formula & space group & case & theory & remark & result & experimental value \\
\hline
AgAsO$_{3}$ & R3m & - & r²SCAN & doubtful & calculated bandgap 0.79 eV & - \\
Al$_{3}$Y$_{2}$BN$_{6}$ & Cm & on the lattice of In2Al3BN6 & r²SCAN & doubtful & reciprocal of the direction-averaged inverse hole effective mass 1.480 m₀ & - \\
Ga3Al5As8 & P3m1 & -2.4% biaxial strain in the (11-20) plane & GFN1-xTB (tight binding) & - & volume 21.9 Å³ per atom & - \\
VOTe & Pmn2$_{1}$ & on the lattice of TaOTe & r²SCAN & - & total magnetic moment per atom 0.41 μB per atom & - \\
ZnCd$_{2}$S$_{2}$Se & P3m1 & - & Stillinger-Weber (force field) & - & volume 23.8 Å³ per atom & - \\
La$_{2}$GeBr$_{2}$ & - & atomically thin sheet, +0.8% biaxial strain in its plane & PBEsol & - & strain energy E$_{s}$ 0.890 meV/atom; mean in-plane stress (σ$_{xx}$ + σ$_{yy}$)/2 (negative in compression) 0.587 N/m & - \\
MoTe$_{2}$ (molybdenum ditelluride) & - & atomically thin sheet, +4% biaxial strain in its plane & LDA & without LO-TO splitting & ω$_{max}$(Γ) 293 cm⁻¹ & - \\
In6Sb5N & P31m & - & PBEsol & - & calculated bandgap 0.00 eV & - \\
21R-silicon carbide & - & +4.5% uniaxial strain along [1-100], other dimensions held & PBE & - & electron effective mass m* 0.40 m₀ & unstrained SiC (α, wurtzite, P63mc): electron mass = 0.6 m_e \\
Ti$_{2}$Nb$_{3}$Ge$_{3}$ & P6$_{3}$/mcm & - & WC & - & calculated bandgap 0.00 eV & - \\
ordered Sn$_{0.25}$Ge$_{0.75}$C & Pm & - & PW91 & doubtful: the gap is so narrow that the bands may be crossed or inverted & calculated bandgap 0.06 eV & - \\
Mn$_{4}$S$_{2}$TeSe & P-6m2 & - & AM05 & not the ground state & density of states within about 0.2 eV of the Fermi energy 0.816 states/eV per atom; spin polarisation of the electronic states near the Fermi level -4.81 %; largest local magnetic moment (spin contribution) 3.574 μB & - \\
PtCo$_{3}$Si$_{4}$ & R3 & - & PBEsol & - & volume 11.5 Å³ per atom & - \\
LaFeO$_{3}$ (lanthanum ferrite) & Imma & - & PBEsol & - & density of states within about 0.2 eV of the Fermi energy 0.546 states/eV per atom; spin polarisation of the electronic states near the Fermi level -64.42 %; largest local magnetic moment (spin contribution) 2.551 μB; ΔE (vs. Pm-3m phase) -13.90 meV/atom & LaFeO3 (Pnma): ordered moment = 4.6 μB (for Fe) \\
PbCuP$_{2}$ & I-42d & - & r²SCAN & - & density of states within about 0.2 eV of the Fermi energy 0.502 states/eV per atom & - \\
Mn$_{2}$Ta$_{3}$C & P4$_{1}$32 & - & PBE & - & formation energy per atom -0.16 eV/atom & - \\
ordered Sn$_{0.5}$Si$_{0.5}$O$_{2}$ & Pmma & at 4.5 GPa & HSE06@PBE & - & calculated bandgap 4.49 eV & - \\
Ta5WC6 & Cmmm & -1.5% uniaxial strain along [001] & PBE & - & lattice parameter along the a axis 4.463 Å; cell length b 13.42 Å; c-axis lattice parameter 4.390 Å; theoretical density 14.66 g/cm^3; average nearest-neighbour interatomic distance 2.195 Å; shortest W–neighbor distance in the first coordination shell 2.195 Å & - \\
2H-silver & - & -1% uniaxial strain along [0001] & LDA & - & wavenumber of the lowest-lying optical phonon at the Brillouin zone centre (negative if imaginary) 79.24 cm⁻¹ & - \\
MoW$_{2}$TaS$_{8}$ & P3m1 & - & GFN1-xTB (tight binding) & - & volume 17.1 Å³ per atom & - \\
AlB$_{3}$N$_{2}$P$_{2}$ & Cm & - & revPBE+D3(BJ) & - & density of states within about 0.2 eV of the Fermi energy 0.170 states/eV per atom & - \\
Si2GeP4 & P21/m & - & PBE & - & volume 22.5 Å³ per atom & - \\
ordered Mg$_{0.5}$Zn$_{0.5}$O & P3m1 & at 1.5 GPa & PBEsol & without LO-TO splitting & ω$_{max}$(Γ) 546 cm⁻¹ & - \\
MnP-type PtGe & Pnma & +1.6% biaxial strain in the (001) plane, other dimensions held & r²SCAN & - & density of states within about 0.2 eV of the Fermi energy 0.240 states/eV per atom; strain energy E$_{s}$ 8.783 meV/atom; average in-plane stress (tensile positive) 5.309 GPa & - \\